Relaxed structures from a DFT study of a Mo vacancy near the interface of amorphous HfO2 on monolayer MoS2

They can include metastable forms and reference structures, such as a clean host or a free molecule. Learned potentials proposed many of the starting structures, and made any amorphous part.

A periodic cell (H8Hf46Mo15O96S32), relaxed in r2SCAN+rVV10:
197
Lattice="12.6898 0 0 0 10.9897 0 0 0 19.6023" pbc="T T T"
S 11.114 1.525 1.53
S 7.905 1.552 1.526
S 0.011 4.229 1.533
S 9.538 4.25 1.542
S 7.887 7.039 1.515
S 11.087 6.992 1.482
S 3.126 9.665 1.536
S 0.005 9.77 1.501
S 9.483 9.799 1.503
S 4.785 1.607 1.612
S 3.17 4.26 1.614
S 6.341 4.302 1.565
S 1.565 6.956 1.554
S 4.718 7.024 1.604
S 6.253 9.824 1.581
S 1.929 1.315 2.164
Mo 11.093 8.834 3.028
Mo 12.569 0.537 3.126
Mo 9.493 0.631 3.068
Mo 6.325 0.681 3.126
Mo 11.128 3.334 3.115
Mo 7.938 3.377 3.092
Mo 6.349 6.132 3.113
Mo 9.496 6.118 3.054
Mo 12.643 6.068 3.088
Mo 1.57 8.8 3.08
Mo 4.683 8.845 3.14
Mo 7.884 8.874 3.065
Mo 4.801 3.378 3.172
Mo 1.564 3.473 3.179
Mo 3.16 6.085 3.155
S 1.908 1.326 4.225
S 9.523 4.297 4.638
S 11.05 7.025 4.595
S 7.935 7.061 4.638
S 9.502 9.748 4.564
S 12.654 9.711 4.63
S 11.046 1.503 4.682
S 4.853 1.62 4.736
S 7.944 1.554 4.655
S 3.178 4.283 4.748
S 6.404 4.328 4.683
S 12.645 4.283 4.714
S 1.525 6.987 4.667
S 4.764 7.017 4.691
S 3.101 9.672 4.661
S 6.304 9.802 4.663
H 8.988 10.078 6.686
O 2.295 1.847 7.084
H 11.166 7.356 7.051
H 8.981 3.367 7.159
O 11.815 10.609 7.277
O 11.971 2.56 7.366
H 6.259 5.391 7.397
O 12.061 7.439 7.404
O 9.065 10.766 7.356
O 6.645 6.274 7.53
O 3.566 6.603 7.537
Hf 10.654 1.156 7.57
O 1.522 4.697 7.58
O 5.262 3.839 7.73
O 4.228 9.728 7.824
O 8.897 2.771 7.923
O 1.827 9.694 7.966
O 5.069 1.042 8.243
Hf 3.538 4.721 8.186
Hf 3.006 0.431 8.28
Hf 0.995 2.777 8.29
O 10.964 4.931 8.38
Hf 12.581 9.227 8.414
O 7.479 8.943 8.472
Hf 6.494 2.544 8.634
Hf 0.048 5.752 8.578
Hf 3.193 8.143 8.645
Hf 5.894 10.177 8.838
O 1.238 7.432 9.069
O 7.414 0.645 9.235
Hf 7.116 7.016 9.25
O 0.968 1.058 9.288
O 9.026 6.374 9.421
O 10.616 8.8 9.402
Hf 9.017 10.019 9.407
O 10.401 0.666 9.456
O 2.934 3.13 9.459
O 7.384 4.345 9.54
Hf 9.52 4.348 9.618
O 5.203 8.009 9.576
O 0.613 4.191 9.953
O 3.567 5.544 10.06
O 3.082 0.091 10.291
O 12.101 6.487 10.433
O 0.367 9.629 10.36
O 5.854 2.498 10.502
O 11.062 3.149 10.576
O 2.982 8.209 10.799
O 8.36 8.499 10.84
O 5.72 10.528 10.772
Hf 10.127 7.305 10.934
O 8.486 2.616 11.009
O 6.437 6.187 11.076
Hf 1.083 0.45 11.182
Hf 0.811 7.849 11.184
Hf 10.238 1.53 11.327
Hf 2.743 3.965 11.319
Hf 4.529 6.84 11.331
O 8.793 10.896 11.308
Hf 7.019 1.034 11.417
O 10.17 5.289 11.389
Hf 6.739 4.131 11.529
Hf 12.111 4.636 11.639
Hf 3.956 10.098 11.823
O 1.421 5.474 11.939
O 1.698 2.258 12.044
O 11.559 8.206 12.121
O 11.97 0.709 12.202
O 4.742 4.349 12.165
O 5.185 8.528 12.45
O 2.004 10.201 12.489
Hf 8.182 9.268 12.754
O 4.46 0.529 13.04
O 6.74 2.422 13.016
O 8.098 4.65 13.014
O 9.2 7.359 12.98
O 1.41 7.858 13.053
O 3.671 6.545 13.202
O 7.07 10.863 13.18
O 9.732 1.658 13.302
O 12.237 3.538 13.352
O 9.881 9.796 13.516
O 2.685 3.997 13.604
O 12.115 6.108 13.65
Hf 1.701 6.039 13.994
Hf 11.109 0.319 14.147
Hf 1.255 2.559 14.119
Hf 10.984 7.907 14.052
O 5.941 5.934 14.18
Hf 8.454 2.991 14.262
Hf 4.984 7.758 14.328
Hf 5.805 0.848 14.436
Hf 4.537 4.458 14.394
Hf 7.983 6.253 14.381
O 7.132 8.293 14.392
Hf 1.535 9.421 14.386
O 12.181 9.551 14.555
O 1.635 0.508 14.654
O 3.488 9.068 14.84
O 4.705 2.49 15.081
O 9.927 6.145 15.127
Hf 11.489 4.743 15.177
O 12.377 1.731 15.343
O 0.857 4.516 15.308
O 1.3 7.495 15.39
O 7.452 1.754 15.506
O 10.107 3.239 15.455
O 7.747 4.5 15.497
O 3.316 5.713 15.494
O 5.645 10.249 15.655
O 10.112 0.505 15.819
O 9.852 8.687 15.882
O 2.201 2.567 16.083
O 11.918 6.509 16.419
O 5.178 7.755 16.359
O 7.782 6.898 16.471
O 5.223 4.466 16.583
Hf 7.024 8.861 16.595
O 1.579 9.644 16.647
Hf 1.223 0.689 16.706
Hf 3.833 9.474 16.852
Hf 11.161 2.05 17.038
Hf 4.175 2.446 17.061
Hf 10.1 7.085 17.104
O 11.769 4.043 17.16
O 8.014 10.497 17.166
O 3.287 0.501 17.27
Hf 1.163 3.949 17.281
Hf 7.131 5.035 17.317
Hf 0.759 7.693 17.253
O 12.013 0.093 17.404
Hf 3.734 5.942 17.441
Hf 10.197 10.153 17.37
Hf 7.691 1.526 17.473
O 2.996 7.869 17.79
O 5.746 1.547 17.86
O 1.551 5.883 17.859
O 11.54 8.439 17.931
O 0.505 2.176 18.019
O 7.78 3.405 18.123
O 3.182 3.956 18.052
O 5.593 9.375 18.15
O 9.69 1.237 18.202
O 9.099 5.637 18.227
O 8.884 8.482 18.262
O 5.601 6.05 18.513
H 9.476 4.85 18.637
H 5.792 10.216 18.586
H 5.752 6.869 19.001
H 8.745 8.261 19.189

A periodic cell (H8Hf46Mo15O96S32, charge +1, net moment 1 μB), relaxed in r2SCAN+rVV10:
197
Lattice="12.6898 0 0 0 10.9897 0 0 0 19.6023" pbc="T T T"
S 7.889 1.319 1.527
S 11.054 1.325 1.519
S 9.486 4.055 1.509
S 12.657 4.064 1.534
S 7.865 6.806 1.539
S 11.081 6.79 1.502
S 0.001 9.554 1.524
S 9.483 9.564 1.528
S 1.506 1.346 1.643
S 4.777 1.362 1.631
S 6.309 4.075 1.564
S 1.586 6.781 1.563
S 4.698 6.807 1.622
S 6.279 9.565 1.603
S 3.147 4.035 1.651
S 3.146 9.936 2.23
Mo 9.479 0.404 3.074
Mo 12.586 0.401 3.103
Mo 7.916 3.155 3.084
Mo 11.06 3.155 3.088
Mo 6.317 5.886 3.139
Mo 9.479 5.89 3.058
Mo 12.655 5.88 3.1
Mo 7.901 8.64 3.102
Mo 11.082 8.632 3.056
Mo 6.344 0.431 3.151
Mo 4.797 3.134 3.175
Mo 1.484 3.166 3.159
Mo 3.14 5.9 3.189
Mo 1.453 8.527 3.153
Mo 4.832 8.543 3.211
S 3.125 9.848 4.297
S 1.5 1.313 4.601
S 9.487 4.083 4.641
S 11.041 6.801 4.607
S 9.507 9.536 4.605
S 7.948 1.342 4.662
S 11.012 1.329 4.651
S 4.846 1.357 4.738
S 3.144 4.018 4.722
S 6.384 4.07 4.697
S 12.597 4.081 4.682
S 1.521 6.769 4.743
S 7.931 6.807 4.655
S 12.623 9.537 4.66
S 6.364 9.562 4.728
S 4.754 6.762 4.77
H 9.026 10.094 6.697
H 11.108 7.446 7.099
O 2.37 2.024 7.165
H 8.981 3.421 7.158
O 11.812 10.669 7.243
O 11.979 2.596 7.317
O 9.071 10.811 7.34
H 6.231 5.448 7.424
O 12.029 7.529 7.374
O 6.635 6.329 7.522
Hf 10.648 1.208 7.57
O 1.512 4.778 7.58
O 3.552 6.655 7.575
O 5.248 3.901 7.752
O 4.228 9.812 7.775
O 8.891 2.816 7.915
O 1.826 9.791 7.92
Hf 3.519 4.759 8.238
Hf 3.013 0.53 8.297
O 5.073 1.11 8.254
Hf 0.956 2.87 8.326
O 10.941 5.005 8.337
Hf 12.578 9.306 8.401
O 7.483 8.996 8.466
Hf 6.503 2.608 8.644
Hf 0.026 5.836 8.563
Hf 3.178 8.239 8.619
Hf 5.893 10.23 8.831
O 1.219 7.532 9.037
O 7.418 0.695 9.228
Hf 7.123 7.064 9.246
O 0.957 1.125 9.277
O 9.032 6.447 9.414
O 10.621 8.862 9.395
Hf 9.014 10.075 9.407
O 10.408 0.717 9.453
O 2.902 3.207 9.526
O 7.394 4.416 9.536
Hf 9.528 4.416 9.607
O 5.208 8.106 9.552
O 0.525 4.272 9.893
O 3.613 5.578 10.115
O 3.083 0.177 10.294
O 0.365 9.718 10.345
O 12.116 6.562 10.434
O 5.864 2.56 10.506
O 11.05 3.206 10.569
O 2.976 8.301 10.755
O 8.363 8.558 10.841
O 5.712 10.593 10.765
Hf 10.135 7.37 10.934
O 8.481 2.673 11.003
O 6.419 6.246 11.071
Hf 1.082 0.535 11.18
Hf 0.803 7.948 11.169
Hf 10.234 1.589 11.326
Hf 4.532 6.976 11.294
O 8.794 10.955 11.308
Hf 7.02 1.087 11.419
Hf 2.846 4.011 11.405
O 10.181 5.355 11.373
Hf 6.763 4.186 11.539
Hf 12.124 4.692 11.63
Hf 3.96 10.202 11.842
O 1.44 5.463 11.943
O 1.713 2.323 12.065
O 11.566 8.284 12.119
O 11.974 0.777 12.2
O 4.792 4.302 12.242
O 5.164 8.617 12.467
O 1.996 10.267 12.478
Hf 8.191 9.325 12.757
O 4.468 0.642 13.035
O 6.775 2.466 13.026
O 8.118 4.708 13.019
O 9.21 7.419 12.98
O 1.431 7.91 13.027
O 3.684 6.582 13.142
O 7.063 10.907 13.175
O 9.739 1.717 13.302
O 12.241 3.597 13.357
O 9.888 9.858 13.519
O 12.127 6.169 13.631
O 2.711 4.048 13.654
Hf 1.72 6.095 13.977
Hf 11.116 0.378 14.143
Hf 1.26 2.618 14.129
Hf 10.996 7.963 14.053
O 5.954 5.983 14.183
Hf 8.469 3.049 14.27
Hf 4.968 7.784 14.324
Hf 5.825 0.916 14.44
Hf 4.569 4.496 14.421
Hf 7.99 6.314 14.382
O 7.124 8.349 14.387
Hf 1.541 9.48 14.374
O 12.19 9.608 14.556
O 1.645 0.568 14.659
O 3.499 9.134 14.825
O 4.721 2.538 15.121
O 9.931 6.196 15.123
Hf 11.503 4.805 15.16
O 12.386 1.79 15.35
O 0.872 4.588 15.311
O 1.323 7.558 15.371
O 7.46 1.817 15.521
O 10.12 3.299 15.459
O 7.75 4.558 15.504
O 3.366 5.834 15.469
O 5.649 10.332 15.668
O 10.12 0.568 15.818
O 9.849 8.748 15.878
O 2.204 2.626 16.102
O 11.923 6.602 16.373
O 5.183 7.828 16.358
O 7.787 6.96 16.468
O 5.227 4.531 16.602
Hf 7.029 8.929 16.579
O 1.584 9.705 16.637
Hf 1.22 0.75 16.71
Hf 3.839 9.545 16.836
Hf 11.164 2.122 17.036
Hf 4.174 2.499 17.089
Hf 10.103 7.142 17.094
O 11.772 4.126 17.155
Hf 0.758 7.765 17.227
O 8.018 10.563 17.173
O 3.284 0.56 17.294
Hf 1.165 4.019 17.282
Hf 7.138 5.1 17.318
O 12.015 0.153 17.412
Hf 3.744 6.022 17.431
Hf 10.199 10.214 17.358
Hf 7.692 1.59 17.487
O 1.555 5.964 17.842
O 3.012 7.952 17.814
O 5.747 1.606 17.901
O 11.538 8.49 17.936
O 0.49 2.248 18.019
O 7.77 3.471 18.147
O 3.185 4.039 18.054
O 9.691 1.311 18.205
O 9.116 5.69 18.227
O 5.595 9.464 18.151
O 8.876 8.533 18.25
O 5.616 6.152 18.514
H 5.796 10.34 18.515
H 9.497 4.882 18.591
H 5.778 7.028 18.888
H 8.751 8.327 19.181

A periodic cell (H8Hf46Mo15O96S32, charge +1, net moment 1 μB), relaxed in r2SCAN+rVV10:
197
Lattice="12.6898 0 0 0 10.9897 0 0 0 19.6023" pbc="T T T"
S 11.135 1.191 1.448
S 0.082 4.014 1.443
S 7.942 1.183 1.529
S 9.567 3.951 1.491
S 7.963 6.694 1.543
S 11.186 6.718 1.485
S 9.604 9.449 1.542
S 0.144 9.451 1.481
S 3.277 3.945 1.57
S 6.378 3.947 1.56
S 1.707 6.702 1.561
S 4.813 6.703 1.641
S 6.404 9.434 1.612
S 4.755 1.149 1.736
S 1.74 1.185 1.723
S 3.309 9.545 1.79
Mo 0.016 0.351 2.963
Mo 11.188 3.042 3.021
Mo 1.565 3.072 2.99
Mo 9.594 5.789 3.047
Mo 9.584 0.301 3.07
Mo 4.842 3.005 3.136
Mo 7.991 3.027 3.069
Mo 0.066 5.796 3.073
Mo 6.421 5.765 3.149
Mo 1.707 8.523 3.1
Mo 8.022 8.512 3.119
Mo 11.224 8.541 3.051
Mo 6.439 0.255 3.168
Mo 3.239 5.768 3.163
Mo 4.876 8.486 3.21
S 11.2 1.244 4.591
S 0.051 3.93 4.609
S 9.613 3.951 4.595
S 11.17 6.707 4.599
S 9.652 9.437 4.609
S 0.128 9.56 4.585
S 8.041 1.227 4.66
S 3.158 3.849 4.656
S 6.44 3.921 4.684
S 4.847 6.63 4.748
S 1.626 6.697 4.68
S 8.051 6.675 4.664
S 6.49 9.417 4.732
S 4.977 1.219 4.943
S 3.284 9.229 4.941
S 3.095 0.313 5.05
H 9.043 10.079 6.704
H 11.072 7.485 7.104
O 2.342 2.101 7.186
H 8.948 3.443 7.157
O 11.774 10.68 7.223
O 11.926 2.621 7.327
O 9.037 10.814 7.327
H 6.195 5.489 7.417
O 11.995 7.564 7.374
O 6.619 6.36 7.515
Hf 10.613 1.221 7.564
O 1.475 4.816 7.584
O 3.532 6.673 7.594
O 5.212 3.928 7.752
O 4.202 9.839 7.815
O 8.846 2.834 7.908
O 1.794 9.823 7.931
O 5.044 1.142 8.248
Hf 2.973 0.57 8.286
Hf 0.909 2.906 8.327
Hf 3.479 4.777 8.254
O 10.903 5.037 8.335
Hf 12.548 9.337 8.401
O 7.449 9.02 8.477
Hf 6.473 2.64 8.646
Hf 12.679 5.871 8.565
Hf 3.147 8.263 8.626
Hf 5.866 10.262 8.847
O 1.184 7.564 9.039
O 7.391 0.725 9.227
Hf 7.09 7.085 9.25
O 0.922 1.155 9.27
O 10.38 0.742 9.446
O 9.001 6.478 9.421
O 10.589 8.889 9.398
Hf 8.983 10.097 9.41
O 7.361 4.45 9.537
O 2.861 3.241 9.553
Hf 9.498 4.445 9.609
O 5.182 8.126 9.566
O 0.481 4.31 9.89
O 3.587 5.604 10.131
O 3.051 0.214 10.291
O 0.331 9.752 10.348
O 12.083 6.595 10.44
O 5.835 2.59 10.509
O 11.019 3.234 10.571
O 2.943 8.332 10.757
O 8.332 8.588 10.848
O 5.684 10.626 10.776
Hf 10.104 7.398 10.941
O 8.452 2.704 11.001
O 6.39 6.272 11.083
Hf 1.055 0.57 11.176
Hf 0.77 7.984 11.173
Hf 10.206 1.616 11.325
Hf 4.505 7.009 11.299
O 8.767 10.984 11.308
Hf 6.996 1.119 11.423
Hf 2.823 4.042 11.422
O 10.149 5.383 11.375
Hf 6.734 4.215 11.544
Hf 12.094 4.721 11.633
Hf 3.924 10.236 11.841
O 1.407 5.487 11.951
O 1.679 2.353 12.074
O 11.534 8.316 12.125
O 11.944 0.806 12.2
O 4.769 4.322 12.258
O 5.126 8.651 12.475
O 1.961 10.299 12.479
Hf 8.16 9.354 12.763
O 4.43 0.668 13.042
O 6.748 2.492 13.029
O 8.088 4.735 13.023
O 9.179 7.448 12.985
O 1.402 7.941 13.031
O 3.652 6.608 13.145
O 7.033 10.938 13.179
O 9.708 1.747 13.3
O 12.207 3.627 13.362
O 9.857 9.889 13.523
O 12.094 6.2 13.634
O 2.681 4.076 13.667
Hf 1.689 6.126 13.982
Hf 11.086 0.409 14.143
Hf 1.227 2.647 14.134
Hf 10.965 7.994 14.058
O 5.921 6.014 14.191
Hf 8.437 3.075 14.274
Hf 4.932 7.814 14.331
Hf 5.791 0.943 14.442
Hf 4.54 4.524 14.429
Hf 7.957 6.344 14.384
O 7.09 8.379 14.391
Hf 1.511 9.511 14.379
O 12.158 9.639 14.563
O 1.613 0.597 14.665
O 3.465 9.164 14.839
O 4.69 2.564 15.128
O 9.897 6.224 15.125
Hf 11.47 4.836 15.161
O 0.839 4.62 15.316
O 12.353 1.818 15.353
O 1.287 7.589 15.375
O 7.424 1.849 15.528
O 10.088 3.328 15.46
O 7.716 4.585 15.505
O 3.336 5.87 15.473
O 5.619 10.368 15.68
O 10.087 0.599 15.819
O 9.807 8.778 15.88
O 2.169 2.655 16.108
O 11.887 6.634 16.376
O 5.155 7.864 16.363
O 7.756 6.986 16.47
O 5.194 4.557 16.606
Hf 6.999 8.958 16.585
O 1.55 9.734 16.646
Hf 1.187 0.778 16.717
Hf 3.807 9.575 16.85
Hf 11.129 2.151 17.037
Hf 4.139 2.527 17.093
Hf 10.066 7.171 17.095
O 11.736 4.155 17.159
Hf 0.723 7.796 17.232
O 7.985 10.596 17.179
O 3.252 0.592 17.297
Hf 1.127 4.048 17.287
Hf 7.106 5.128 17.318
O 11.978 0.182 17.416
Hf 3.708 6.05 17.434
Hf 10.163 10.243 17.356
Hf 7.654 1.62 17.493
O 1.516 5.992 17.844
O 2.979 7.975 17.813
O 5.711 1.648 17.928
O 11.494 8.521 17.938
O 0.454 2.275 18.025
O 3.148 4.069 18.055
O 9.657 1.344 18.21
O 7.743 3.502 18.151
O 9.088 5.715 18.228
O 5.566 9.485 18.163
O 8.828 8.561 18.25
O 5.588 6.185 18.506
H 5.763 10.354 18.545
H 9.469 4.903 18.583
H 5.743 7.064 18.874
H 8.706 8.362 19.183

A periodic cell (H8Hf46Mo15O96S32, charge +1, net moment 1 μB), relaxed in r2SCAN+rVV10:
197
Lattice="12.6898 0 0 0 10.9897 0 0 0 19.6023" pbc="T T T"
S 7.927 1.525 1.535
S 11.118 1.512 1.533
S 0.03 4.231 1.549
S 9.551 4.232 1.548
S 7.909 7.009 1.527
S 11.113 6.977 1.495
S 0.028 9.759 1.5
S 9.507 9.769 1.516
S 3.2 4.238 1.64
S 6.35 4.255 1.573
S 1.597 6.925 1.565
S 4.738 6.996 1.617
S 3.166 9.659 1.594
S 6.282 9.786 1.61
S 4.786 1.518 1.669
S 1.877 1.361 2.135
Mo 11.122 8.817 3.041
Mo 12.571 0.531 3.134
Mo 9.513 0.603 3.079
Mo 6.375 0.652 3.147
Mo 7.957 3.348 3.103
Mo 11.143 3.323 3.122
Mo 6.37 6.095 3.122
Mo 9.519 6.095 3.064
Mo 12.666 6.068 3.109
Mo 1.594 8.767 3.07
Mo 7.917 8.842 3.086
Mo 4.821 3.368 3.207
Mo 1.57 3.474 3.202
Mo 3.185 6.069 3.183
Mo 4.735 8.783 3.191
S 1.888 1.32 4.237
S 9.54 4.277 4.649
S 11.07 7.012 4.612
S 0.003 9.701 4.636
S 9.536 9.723 4.583
S 7.974 1.535 4.678
S 11.062 1.493 4.684
S 4.877 1.587 4.745
S 6.433 4.297 4.704
S 12.652 4.282 4.733
S 1.562 6.993 4.695
S 4.799 6.963 4.728
S 7.96 7.026 4.653
S 3.181 9.664 4.663
S 6.351 9.773 4.697
S 3.205 4.26 4.779
H 9.014 10.074 6.707
O 2.274 1.837 7.052
H 9.001 3.372 7.172
H 11.091 7.349 7.156
O 11.964 2.558 7.333
O 11.791 10.601 7.255
H 6.252 5.39 7.414
O 12.019 7.439 7.407
O 9.051 10.786 7.354
O 6.636 6.278 7.52
O 3.55 6.614 7.518
Hf 10.649 1.157 7.6
O 1.513 4.703 7.566
O 5.252 3.843 7.716
O 4.214 9.735 7.81
O 8.903 2.765 7.926
O 1.811 9.698 7.946
O 5.055 1.047 8.23
Hf 3.529 4.729 8.183
Hf 2.99 0.435 8.273
Hf 0.984 2.782 8.273
O 10.951 4.931 8.373
Hf 12.565 9.228 8.41
O 7.468 8.951 8.467
Hf 6.48 2.548 8.64
Hf 0.035 5.753 8.579
Hf 3.178 8.149 8.638
Hf 5.88 10.181 8.836
O 1.221 7.442 9.053
O 7.401 0.652 9.233
Hf 7.105 7.024 9.247
O 0.951 1.065 9.273
O 2.919 3.131 9.438
O 9.013 6.379 9.418
O 10.599 8.801 9.395
Hf 9.002 10.023 9.415
O 10.407 0.654 9.474
O 7.372 4.345 9.533
Hf 9.508 4.352 9.621
O 5.189 8.019 9.566
O 0.597 4.192 9.939
O 3.556 5.548 10.051
O 3.064 0.093 10.281
O 12.091 6.49 10.431
O 0.352 9.636 10.35
O 5.836 2.504 10.502
O 11.049 3.15 10.573
O 2.966 8.211 10.79
O 8.346 8.505 10.839
O 5.703 10.535 10.768
Hf 10.114 7.308 10.935
O 8.471 2.622 11.011
O 6.422 6.193 11.067
Hf 1.065 0.458 11.174
Hf 0.796 7.857 11.18
Hf 10.223 1.538 11.339
Hf 2.733 3.964 11.313
Hf 4.514 6.847 11.327
O 8.778 10.903 11.31
Hf 7.002 1.04 11.42
O 10.159 5.292 11.387
Hf 6.726 4.138 11.528
Hf 12.101 4.636 11.636
Hf 3.94 10.107 11.821
O 1.412 5.47 11.931
O 1.683 2.265 12.035
O 11.546 8.214 12.118
O 11.959 0.715 12.207
O 4.728 4.355 12.16
O 5.166 8.534 12.446
O 1.985 10.21 12.482
Hf 8.171 9.274 12.756
O 4.445 0.54 13.035
O 6.724 2.429 13.018
O 8.082 4.657 13.016
O 9.187 7.365 12.979
O 1.397 7.863 13.047
O 3.659 6.548 13.198
O 7.055 10.868 13.18
O 9.718 1.663 13.31
O 12.223 3.54 13.351
O 9.869 9.802 13.52
O 2.674 3.999 13.6
O 12.103 6.112 13.641
Hf 1.69 6.042 13.988
Hf 1.244 2.564 14.117
Hf 10.974 7.912 14.05
Hf 11.098 0.323 14.152
O 5.928 5.938 14.181
Hf 8.44 2.998 14.265
Hf 4.969 7.761 14.325
Hf 5.789 0.858 14.433
Hf 4.524 4.461 14.39
Hf 7.97 6.26 14.381
O 7.116 8.301 14.392
Hf 1.524 9.428 14.38
O 12.17 9.553 14.56
O 1.625 0.516 14.654
O 3.48 9.081 14.834
O 4.694 2.499 15.089
O 9.912 6.152 15.126
Hf 11.477 4.75 15.17
O 12.367 1.738 15.348
O 0.845 4.522 15.304
O 1.303 7.501 15.385
O 7.434 1.764 15.51
O 10.094 3.247 15.458
O 7.736 4.509 15.503
O 3.306 5.715 15.492
O 5.634 10.267 15.664
O 10.1 0.515 15.826
O 9.832 8.699 15.888
O 2.191 2.575 16.086
O 11.906 6.529 16.4
O 5.164 7.766 16.359
O 7.768 6.909 16.475
O 5.211 4.473 16.598
Hf 7.014 8.876 16.587
O 1.569 9.652 16.644
Hf 1.211 0.698 16.707
Hf 3.82 9.484 16.846
Hf 11.149 2.062 17.039
Hf 4.163 2.455 17.068
Hf 10.088 7.092 17.099
O 11.757 4.058 17.16
Hf 0.747 7.703 17.242
O 8 10.508 17.184
O 3.275 0.51 17.278
Hf 1.151 3.96 17.277
Hf 7.115 5.047 17.318
O 12.001 0.103 17.414
Hf 3.722 5.951 17.437
Hf 10.186 10.161 17.371
Hf 7.678 1.539 17.474
O 2.989 7.883 17.806
O 5.734 1.561 17.89
O 1.538 5.896 17.859
O 11.531 8.442 17.938
O 0.493 2.189 18.024
O 7.762 3.419 18.139
O 3.169 3.966 18.062
O 9.676 1.256 18.212
O 9.093 5.647 18.236
O 5.583 9.385 18.157
O 8.877 8.487 18.271
O 5.589 6.084 18.525
H 9.472 4.836 18.595
H 5.786 10.244 18.556
H 5.743 6.961 18.899
H 8.736 8.245 19.191
